DFT results

According to r2SCAN+U, triclinic VEu2F8 in P-1, #2 has a magnetic moment per atom of 1.36 μ_B/atom.
At the r²SCAN level, Ba2La2Mg2TiWO12 in P-3m1 shows a per-atom electron population of the occupied Ba(5p) states of 5.9, an occupied Ba 5p band center relative to the valence band maximum of -10.62 eV, a per-atom electron population of the occupied La(5d) states of 1.1, an occupied La 5d band center relative to the valence band maximum of -2.49 eV, a per-atom electron population of the occupied La(4f) states of 0.2 and an occupied La 4f band center relative to the valence band maximum of -1.51 eV.
At the r²SCAN level, triclinic K3Ge(OH)S3·H2O in P-1, #2 shows a first-neighbor distance r(O–H) of 0.98 angstrom, a first-neighbor distance r(Ge–O) of 1.84 angstrom, a first-neighbor distance r(Ge–S) of 2.19 angstrom and a first-neighbor distance r(K–O) of 2.78 angstrom.
According to r²SCAN, TbMo6Se8 in R-3 has a ⟨q_Bader⟩(Tb) of 1.92 e, a ⟨q_Bader⟩(Mo) of 0.82 e and a ⟨q_Bader⟩(Se) of -0.85 e.
At the r2SCAN+rVV10 level, orthorhombic PdY7Se5 in Cmcm, #63 shows a first-neighbor distance r(Y–Se) of 2.79 angstrom and a first-neighbor distance r(Y–Pd) of 2.89 angstrom.
According to r²SCAN, Au4Sn2GeBi in I4/mmm has an E_f of 0.02 eV per atom.
According to r²SCAN, orthorhombic RhFe2 in Cmcm, #63 has a 3d-projected local density of states at the Fermi level per eV per iron atom of 0.38 and a 4d-projected local density of states at the Fermi level per eV per rhodium atom of 0.18.
According to r²SCAN, HfTi5Ru6 in Immm has a lightness in the CIE L*a*b* color space of 81, a color coordinate a* of 0.00, a b* (CIELAB color) of -1 and a C* value in CIELAB color space of 1.
According to r²SCAN, monoclinic Li5BrCl4 in C2/m, #12 has an effective mass of holes in the b direction of 0.44 m₀, a m* of holes at 4° from the a-axis of 9.3 m₀ and a hole effective mass m_h* at 4° from the (001) normal of 22 m₀.
At the r²SCAN level, trigonal AuNiSi2 in P-3m1, #164 shows a real part of the dielectric function at 633 nm of -3.6 and an imaginary part of the relative permittivity at 633 nm of 15.
According to r²SCAN, hexagonal Ga3Ni2Sc3 in P-62m, #189 has a DOS(E_F) of 0.61 per eV per atom.
According to r²SCAN, tetragonal Pt12WMg3 in P4/mmm, #123 has a N(E_F) with SOC of 0.78 per eV per atom and a cohesive energy with SOC of 5.18 eV per atom.
At the r²SCAN level, rhombohedral BiPd4Mg3 in R-3m, #166 shows an absorption cross section per unit volume of a small sphere in water from 400 to 700 nm of 23 μm²/μm³ and an absorption cross section per unit volume of a small sphere in water from 700 to 1350 nm of 4.6 μm²/μm³.
At the r²SCAN level, orthorhombic Mn4SiAsP2 in Pmm2, #25 shows a compression modulus of 86 GPa.
At the r²SCAN level, tetragonal Pt4Zr2HfSb4 in I-42m, #121 shows an atomic volume of 23.1 A^3/atom.
According to r²SCAN, triclinic V10BaS16 in P-1, #2 has an elastic tensor component C44 of 37.9 GPa, an elastic tensor component C55 of 44.6 GPa, an elastic tensor component C66 of 40.2 GPa, an elastic tensor component C14 of 5.8 GPa, an elastic tensor component C15 of -0.3 GPa and an elastic tensor component C16 of -2.6 GPa.
According to r2SCAN+rVV10, CsLiPuBr6 in P-31c has an energy above the convex hull of 56 meV per atom, a cohesive energy E_c of 3.39 eV per atom, a ρ_calc of 4.12 g/cc and an E_form (SOC) of -1.737 eV per atom.
According to r2SCAN+rVV10, rhombohedral PdNiBa2 in R3m, #160 has a magnetic moment per atom of 0.04 μ_B/atom.
At the r²SCAN level, tetragonal TiZrSb in P4/nmm, #129 shows an E_f of -0.73 eV per atom.
At the r2SCAN+rVV10 level, monoclinic Al2Na2Sb3 in P2_1/c, #14 shows a density-of-states mass of conduction electrons of 0.78 m₀, a CB effective density of states at room temperature of 1.7e+19 per cm³, an energy separation between the two lowest conduction bands of 0.00 eV, a m_h* of 1.1 m₀, a DOS effective mass m*_DOS (holes) of 3.0 m₀ and an effective density of states at the valence band edge at room temperature of 1.3e+20 per cm³.
According to r²SCAN, monoclinic GaAgLa in C2/m, #12 has a DOS(E_F) of 0.56 per eV per atom.
At the r2SCAN+rVV10 level, triclinic C16H13ClO2S in P-1, #2 shows a calculated energy band gap of 2.83 eV.
At the r²SCAN level, tetragonal Cu3ZrSc2 in P4/mmm, #123 shows a 3d-projected local density of states at the Fermi level per eV per scandium atom of 0.77, a 4d-projected local density of states at the Fermi level per eV per zirconium atom of 1.03 and a 3d-projected local density of states at the Fermi level per eV per copper atom of 0.11.
According to r2SCAN+rVV10, RbLiSnCl4 in P21/m has a density-of-states mass of conduction electrons of 3.6 m₀, a CB effective density of states at room temperature of 1.7e+20 per cm³, an energy separation between the two lowest conduction bands of 0.10 eV, a m_h* of 2.9 m₀, a DOS effective mass m*_DOS (holes) of 5.2 m₀ and an effective density of states at the valence band edge at room temperature of 3e+20 per cm³.
At the r2SCAN+rVV10 level, monoclinic HfSeS in C2/m, #12 shows a DOS effective mass m*_DOS (holes) of 0.56 m₀, an effective density of states at the valence band edge at room temperature of 1e+19 per cm³ and a VB1–VB2 splitting of 0.11 eV.
At the r2SCAN+U level, trigonal CuSbTeO6 in P-31c, #163 shows a lightness in the CIE L*a*b* color space of 44, a color coordinate a* of 5, a b* (CIELAB color) of 7 and a C* value in CIELAB color space of 8.
At the r²SCAN level, La2CuAg in Pmc21 shows an elastic shear modulus of 15.3 GPa, an elastic modulus (E) of 41.7 GPa, a Poisson's ratio of 0.37, a ρ_calc of 6.97 g/cc, a bulk modulus of 51.7 GPa and a universal elastic anisotropy index of 0.57.
At the r²SCAN level, hexagonal TmK3Si2O7 in P6_3/mcm, #193 shows a zz component of the Si electric-field-gradient tensor in its principal axis system of 2.68 ×10²¹ V/m² and an EFG asymmetry parameter η at the Si site of 0.20.
According to r2SCAN+rVV10 shifted to the HSE06 gap, monoclinic C13H12O4 in P2_1, #4 has a n_b(589 nm) of 1.67, a 589 nm refractive index along an indicatrix axis inclined at 6° to a of 1.71 and a refractive index (589 nm, nearly ⊥ ab plane) of 1.89.
At the r2SCAN+rVV10 level, Ba2TeSe4 in P21/m shows a calculated E_g (direct) of 1.16 eV and a calculated SOC-corrected band gap of 1.11 eV.
According to r²SCAN, hexagonal Mg2La in P6/mmm, #191 has a DOS(E_F) of 0.80 per eV per atom.
According to r2SCAN+U+rVV10, MoO(PO4) in P4/n has a B/G of 1.22, a longitudinal wave speed c_L of 5.73 km/s, a shear sound velocity of 3.59 km/s, a mean sound velocity v_m of 3.95 km/s, a Debye temperature θ_D of 523 K and a minimum lattice thermal conductivity of 1.4 W/(m K).